Calculated properties

LaAu4Zn3 [P4/mmm, #123] was studied in r2SCAN, where its calculated energy band gap equals 0.00 eV.
Nb3Ni4 [I4/mmm, #139] was studied in r2SCAN, where its atomic volume equals 13.8 Å^3/atom.
ordered Ge0.5Sn2.5N4 [F-43m, #216] was studied in PBEsol, where its VRH Poisson's ratio equals 0.254, its H_V (empirical estimate) equals 16.22 GPa, its polycrystalline longitudinal sound velocity equals 6.683 km s⁻¹, its aggregate shear-wave velocity V_S equals 3.838 km s⁻¹ and its elastic-constant Debye temperature T_D equals 544.6 K.
Within LDA+SOC, CaSc2Zn6 [P6/mmm, #191] is found to have a calculated energy band gap of 0.00 eV.
Ba2IrAu [R3m, #160] (under biaxial strain of -1.2% in the (0001) plane) was studied in LDA (remark: doubtful: the average over energy may be far from the value at the Fermi level itself, and can even change the other way), where its electronic DOS in a window of about ±0.2 eV centered on the Fermi energy equals 0.732 states/eV per atom.
Pd6AuCu [P4/mmm, #123] was studied in MACE-MPA-0 (machine-learned potential), where its C44 equals 73.56 GPa, its VRH Poisson's ratio equals 0.355, its polycrystalline longitudinal sound velocity equals 4.208 km s⁻¹, its aggregate shear-wave velocity V_S equals 1.997 km s⁻¹ and its elastic-constant Debye temperature T_D equals 269.1 K.
Within HSE06, Co4AgSn5 [P4/mmm, #123] (remark: doubtful) is found to have an enthalpy of formation of 0.19 eV per atom.
Within r2SCAN, Ga7P4Sb3 [R3m, #160] (under biaxial strain of +0.75% in the (11-20) plane) is found to have an out-of-plane strain ε_⊥ for the (11-20) orientation of -0.466 %.
Within r2SCAN, Hf3Cr2In3 [Immm, #71] (ferromagnetic) (remark: doubtful: it includes the strain energy of another functional's geometry) is found to have an enthalpy of formation of 0.00 eV per atom.
Fe6GaAl5 [Cmmm, #65] ((001)-layered antiferromagnetic order) was studied in r2SCAN, where its magnetization M equals 0.00 μB per atom.
Hf3Fe [Cmcm, #63] (under biaxial strain of +3% in the (001) plane) was studied in r2SCAN, where its longest Hf bond length in the first coordination shell equals 2.661 Å and its out-of-plane strain ε_⊥ for the (001) orientation equals -3.264 %.
Within r2SCAN, ordered SrAuP0.5As0.5 [P-6m2, #187] is found to have an enthalpy of formation of -1.06 eV per atom.